First-principles data

| Formula | Case | Functional | Remark | Result |
|---|---|---|---|---|
| adsorbed NH₃ on Mo(110) with preadsorbed (CH₃)₃CN at 1.7 per nm² | lateral cell area: 1.75 nm² | optB88-vdW//rev-vdW-DF2 | the same calculation in rev-vdW-DF2 missed its lab check on clean surfaces | adsorption energy E_ads (negative = bound) -1.03 eV |
| reactant complex of the gas-phase reaction Al(CH3CH(CH3)O)(CH3)2 + Si(O)(OSiH3)2 → Al(OSi(OSiH3)2(OCH(CH3)2))(CH3)2 | singlet; second reactant: a molecular model of a silanone, which is an Si=O; surface modeled: silica | PBE0-D3(BJ)//ωB97X-D3(BJ) | not checked against measurements | 298 K enthalpy referenced to the isolated reactants -238.2 kJ mol⁻¹ |
| gaseous Ir(N2) | name: (dinitrogen)iridium | r2SCAN-D4//ωB97X-D3(BJ) | not checked against measurements; includes a large, rough spin-orbit shift; a ground state's spin is unsure | EA (adiabatic) 1.35 eV; anion vertical electron detachment energy (VEDE) 1.28 eV |
| RuO(PhEt) adsorbed on Ru(0001) | PhEt: ethylbenzene | rev-vdW-DF2 | this method missed its lab check | E_form using solid Ru and CH₄, H₂O and H₂ gases as references 6.54 eV |
| amorphous mixed oxide of indium, gallium and zinc in the atomic proportions 5:1:3 | H atom (of a hydroxyl; nearest O at 0.983 and 1.88 Å; its O has In at 2.18 Å (which has 6 O), In at 2.20 Å (5 O), Zn at 2.33 Å (5 O)) at interstitial H (charge +1; as a hydroxyl; nearest metals In at 2.5 Å, In at 2.7 Å, Zn at 2.8 Å, In at 2.9 Å and In at 3.0 Å) | HSE06 on r2SCAN geometries | such values missed their lab check, which had only other elements; a learned potential made the glass | electric quadrupole coupling constant C_Q of the ²H nucleus 0.244 MHz; electric-field-gradient (EFG) asymmetry η 0.02 |
| gaseous SnMe3(NHMe) | name: trimethyl(methylamido)tin | ωB97M-V//ωB97X-D3(BJ) | not checked against measurements; the ion is at best metastable | EA (adiabatic) -0.58 eV; anion vertical electron detachment energy (VEDE) 0.83 eV |
| bond scission of adsorbed HCOOH that gives CHOH* and O* on cobalt (0001) | - | RPBE//rev-vdW-DF2 | not checked against measurements | energy of reaction with all species adsorbed separately 0.30 eV |
| amorphous SiO₂ dried to 1.4 free OH per nm², with strained Si atoms exposed | reaction SiH4 → SiH3* + H* (opening one of the surface's Si-O bonds), slab cell with a surface area of 1.45 nm² | ωB97M-V//r2SCAN+rVV10 with a CCSD(T) cluster correction | not checked against measurements; one patch of a glass that a learned potential made; the slab has a lower form | reaction energy from the separated reactants to the adsorbed products -1.53 eV |